Calculated properties

4H-SiC [P6$_3$mc], vacancy–H defect pair (V$_\text{Si}$–H$_\text{i}$), 4H polytype, charge 0, spin 3/2, on the hexagonal site of Si, about C3v symmetry, nucleus: C with 4 Si at 1.88 to 1.89 Å, 2.91 Å from the atom with the most spin, mean of 3 alike by DD-PBE0 on HSE06 geometries (remark: a state with opposed spins is lower; not HSE06's ground state) => ¹³C isotropic hyperfine parameter a$_{iso}$ 5.33 MHz, ¹³C anisotropic hyperfine parameter b (A∥ = a + 2b) 1.66 MHz, spin density integrated over the atom's Voronoi cell 0.044 electrons